Simulation summary

[LDA] C4TaTi3 (Cmmm): density of states within about 0.2 eV of the Fermi level = 0.238 states/eV per atom
[LDA] Au2MgTa (Pmmm), same cell size and shape as MgTaIr2: density of states within about 0.2 eV of the Fermi level = 0.601 states/eV per atom, mean Fermi velocity = 5.099 10⁵ m/s
[LDA] Cu3Ru (Pmmm): density of states within about 0.2 eV of the Fermi level = 0.736 states/eV per atom, mean Fermi velocity = 3.981 10⁵ m/s
[HISS] AlHg2 (P21/m): density of states within about 0.2 eV of the Fermi level = 0.299 states/eV per atom